First-principles data

Compound  Space group  Case  Method  Remark  Result  experiment
Si2GeSn  P-4m2  As substituting for Ge, under +2.4% of biaxial strain in the (001) plane, 1 in 8  DFT (LDA)  -  lattice parameter along the a axis 4.144 Å; lattice constant c 5.609 Å; average of the 4 shortest interatomic distances from the doping site 2.477 Å; change in cell volume per atom -0.367 %  -
ordered LuAl₀.₅Ga₀.₅B₄  Amm2, orthorhombic  (010) surface plane, 13.8 Å thick layer  optB86b-vdW  doubtful: it includes the strain energy of another functional's geometry  surface energy σ 3.00 J/m2  -
Ag₂Al₃Co₂  Cm, monoclinic  -  EAM (force field)  doubtful: it relaxed to a cell whose proportions differ from the given one's by over 8%  lowest q = 0 optical phonon frequency ν_opt (minus sign if imaginary) 91.19 1/cm  -
CoNiO₅Sr₂  P4/mmm, tetragonal  -  DFT-PBE  -  calculated band gap 0.00 eV  -
Li4Fe4PAs3  Amm2  -  DFT (LDA)  doubtful: it includes the strain energy of another functional's geometry  heat of formation -0.60 eV/atom  -
C₄HfNbTa₂  P1̄, triclinic  -  SevenNet-l3i5 (machine-learned potential)  -  mean atomic volume 11.6 Å³ per atom  -
cadmoselite (CdSe)  -  (101̄0) surface plane, 3.7 Å thick layer  HSEsol  -  ionization energy 6.10 eV  CdSe (wurtzite, P63mc): ionisation energy = 6.5 eV
Al₂GaLuO₆  R3, rhombohedral  -  DFT-PBE  -  calculated largest Eg near the Fermi energy 3.786 eV; calculated electronic gap between occupied and empty levels 3.786 eV  -
IrCo  C2/m  (001) surface, 4.3 Å film  DFT-PBEsol  -  nearest-neighbor distance averaged over all atoms 2.434 Å; slab thickness d between the centres of the outermost atoms 2.847 Å; smallest interatomic separation 2.434 Å  -
O₆PbSr₂Zr  P4/mbm, tetragonal  -  HSE06@PBE  -  calculated band gap 2.11 eV  -
wolframite-type InNbO₄  -  -  HSE03  -  calculated band gap 4.46 eV  -
rutile O₂Ti  P4₂/mnm, tetragonal  (001) surface plane, 7.4 Å thick layer  DFT-PBEsol  -  surface energy σ 1.79 J/m2  O2Ti (rutile, P42/mnm): mean surface energy = 2.2 J/m² (anhydrous surface)